Calculated properties

| Formula | Symmetry | Theory | Bulk modulus B [GPa] |
|---|---|---|---|
| CrTi23O48 | No. 1 | r2SCAN+U | 197 |
| Hf6Os4Au3 | No. 139 | r2SCAN | 203 |